DFT results

SnGeSeTe (R3m), (11-20) surface, 4.2 Å film
functional: DFT (PBEsol)
EA: 3.93 eV

CrOBr (Pmmn), sheet, 1 layer
functional: rev-vdW-DF2
EA: 4.91 eV

In3TeSeS, 2D sheet
functional: DFT (PBEsol)
remark: doubtful
EA: 4.48 eV

hexagonal SnNaP(11-20) surface (P63mc, hexagonal), 7.7 Å thick layer
functional: DFT (PBE)
EA: 2.61 eV